DFT results

According to PBEsol+DMFT, Fe5Al3 (#229) (-1% biaxial strain in the (001) plane) has a theoretical bandgap energy of 0.00 eV.